First-principles data

When the reaction O-H* + Mo(C6H6)2 → O-Mo(C6H6)(C6H6·H)* at a full inhibitor layer of acetic acid (bound by AcOH + OH* → C2H3O2* + H2O; 3.4 per nm²), less one molecule per cell, on amorphous SiO₂ with 4.1×10¹⁴ OH/cm² (A = 1.45 nm² per cell) is calculated with rev-vdW-DF2//r²SCAN+rVV10 (remark: not checked against measurements; a structure isn't fully relaxed; an unconfirmed saddle; one patch of a glass that a learned potential made; the slab has a lower form), the apparent activation energy relative to the separated reactants is 1.20 eV and the transition-state destabilization by the inhibitor (positive if raised), inhibited minus uninhibited surface at their respective best sites is 1.18 eV.